Simulation summary

| Crystal | System | Functional | Co 3d character of the added electron's orbital in the dissociated anion [%] | Cl 3p character of the added electron's orbital in the dissociated anion [%] | RMS orbital radius r_rms of the additional electron in the fragmented negative ion [Å] |
|---|---|---|---|---|---|
| gaseous CoCl2(NH3) | name: amminedichlorocobalt | ωB97M-V//ωB97X-D3(BJ) | 95 | 4 | 0.9 |